Computed values

## In₃PAs₂ (P3m1), neutral indium vacancy defect (Vac(In)) (site 6 of 6), 48-atom cell, from the pure elements
DFT-PBEsol results
remark: doubtful
energy of formation: 3.00 eV

## Sc3In5 (Cmmm), neutral Sc-on-In antisite (site 3 of 3), 32-atom cell, Sc-rich
SCAN+rVV10 results
remark: doubtful: it includes the strain energy of another functional's geometry
energy of formation: -0.38 eV

## HfGe₃O₈ (P2/m), neutral oxygen vacancy defect (Vac(O)) (site 2 of 4), 48-atom cell, from the pure elements
DFT (r2SCAN) results
energy of formation: 5.17 eV

## HfTiGe (P4/nmm), neutral titanium on the germanium site (Ti(Ge)), 24-atom cell, from the pure elements
DFT-PBEsol results
energy of formation: 3.45 eV